amorphous In-Ga oxide (In:Ga = 1:5), Ga atom (bonded to 4 O; to 5 O without the defect; 3.90 Å from the defect) at an O vacancy (charge +2; the missing O was bonded to 3 Ga; nearest metals Ga at 1.9 Å, Ga at 2.2 Å, Ga at 2.8 Å, Ga at 3.0 Å and Ga at 3.3 Å); HSE06 on r2SCAN geometries (remark: such values missed their lab check; a learned potential made the glass; includes a lasting rearrangement of the glass); quadrupole coupling C_Q of ⁷¹Ga 19.9 MHz